Simulation summary

Within vdW-DF-C09, PtZn2 in P-3m1 (on the lattice of PtAu2) (remark: without LO-TO splitting) is found to have a highest phonon wavenumber at q = 0 (without LO–TO splitting) of 155 cm⁻¹.

In3Al2P2As3 in R3m (-0.5% biaxial strain in the (0001) plane) was studied in PET-OMat-S+D3(BJ) (machine-learned potential) (remark: without LO-TO splitting), where its highest phonon wavenumber at q = 0 (without LO–TO splitting) equals 438 cm⁻¹.

CuPdAs in P4/nmm was studied in HISS (remark: without LO-TO splitting), where its highest phonon wavenumber at q = 0 (without LO–TO splitting) equals 200 cm⁻¹.

SrAcAlO4 in I4mm, no. 107 was studied in SevenNet-0+D3(BJ) (machine-learned potential) (remark: without LO-TO splitting), where its highest phonon wavenumber at q = 0 (without LO–TO splitting) equals 631 cm⁻¹.

MoN2 in P-6m2, no. 187 (-3% biaxial strain in the (0001) plane) was studied in GGA-PBEsol (remark: without LO-TO splitting), where its highest phonon wavenumber at q = 0 (without LO–TO splitting) equals 1127 cm⁻¹.

RhPdZnGa in F-43m, no. 216 was studied in MACE-MPA-0 (machine-learned potential) (remark: without LO-TO splitting), where its highest phonon wavenumber at q = 0 (without LO–TO splitting) equals 171 cm⁻¹.

SrCuIrGe2 in I-4m2 was studied in GGA-PBEsol (remark: without LO-TO splitting), where its highest phonon wavenumber at q = 0 (without LO–TO splitting) equals 231 cm⁻¹.

W2MoSnC4 in P3m1, no. 156 was studied in PET-OMat-S (machine-learned potential) (remark: without LO-TO splitting), where its highest phonon wavenumber at q = 0 (without LO–TO splitting) equals 666 cm⁻¹.

Within r²SCAN, LaHg3Al in I4mm, no. 107 (+1% biaxial strain in the (001) plane, other dimensions held) (remark: without LO-TO splitting) is found to have a highest phonon wavenumber at q = 0 (without LO–TO splitting) of 286 cm⁻¹.

CaCd2Zn2S5 in R3m, no. 160 was studied in r²SCAN (remark: without LO-TO splitting), where its highest phonon wavenumber at q = 0 (without LO–TO splitting) equals 365 cm⁻¹.

Within PET-OMat-S (machine-learned potential), Ba2RuTaO6 in Fm-3m (remark: without LO-TO splitting) is found to have a highest phonon wavenumber at q = 0 (without LO–TO splitting) of 738 cm⁻¹.

Within LDA, Hf2N2Se in P63/mmc, no. 194 (remark: without LO-TO splitting) is found to have a highest phonon wavenumber at q = 0 (without LO–TO splitting) of 641 cm⁻¹.

Within r2SCAN+D3(BJ)-ATM, LaZrTaO6 in P-31c, no. 163 (remark: without LO-TO splitting) is found to have a highest phonon wavenumber at q = 0 (without LO–TO splitting) of 743 cm⁻¹.

Within vdW-DF3-opt1, TaNiSi in F-43m (at 20 GPa) (remark: without LO-TO splitting) is found to have a highest phonon wavenumber at q = 0 (without LO–TO splitting) of 356 cm⁻¹.

Within GGA-PBEsol, RuIrGe2 in P4/mmm, no. 123 (remark: without LO-TO splitting) is found to have a highest phonon wavenumber at q = 0 (without LO–TO splitting) of 256 cm⁻¹.

CaYIr4 in F-43m, no. 216 (+3% biaxial strain in the (001) plane) was studied in r²SCAN (remark: without LO-TO splitting), where its highest phonon wavenumber at q = 0 (without LO–TO splitting) equals 231 cm⁻¹.